Computed values

Crystal & Symmetry & Functional & Result \\
\hline
K2NaGaBr4 & P2/m & r2SCAN+rVV10 & electron effective mass me* along the b direction 0.41 m_0; me* (8° from [001]) 0.58 m_0; me* at 8° from the (100) plane normal 2.2 m_0 \\
SnPO4 & C2/m & r²SCAN & electric field gradient Vzz at P -3.13 ×10²¹ V/m²; ηQ(P) 0.04 \\
CsCeGeSe4 & P2_1 & r2SCAN+rVV10 & average volume per atom 31.6 Å³ per atom \\
LaAu2Ga2Sn & P-3m1 & r²SCAN & Bader volume averaged over La sites 22.2 Å³; Bader volume averaged over Au sites 25.3 Å³; Bader volume averaged over Ga sites 17.8 Å³; Bader volume averaged over Sn sites 21.8 Å³ \\
Ni3Pt3Al2 & Pmmm & r²SCAN & d(log moment)/d(log volume) 1.14; bulk modulus 220 GPa \\
(N2H6)Br2·2H2O & P2_1/c & r2SCAN+rVV10 shifted to the HSE06 gap & index of refraction at 46° to the a-axis for a wavelength of 589 nm 1.67; real part of the refractive index for E ∥ b at 589 nm 1.70; RI at 589 nm (21° from the c axis) 1.72 \\
UV3O10 & P-1 & r2SCAN+U & electron m* at 8° relative to [101] 2.7 m_0; electron m* at 25° relative to [10−1] 8.6 m_0; conduction-band effective mass 23° off the ac-plane normal 12 m_0 \\
TlAg2PO4 & I222 & r²SCAN & ⟨q_Bader⟩(Tl) 0.78 e; ⟨q_Bader⟩(Ag) 0.67 e; ⟨q_Bader⟩(P) 3.83 e; ⟨q_Bader⟩(O) -1.49 e \\